ScAl2N3 (Immm) by HSE06+BSE -> n at 589 nm including e–h interaction 2.568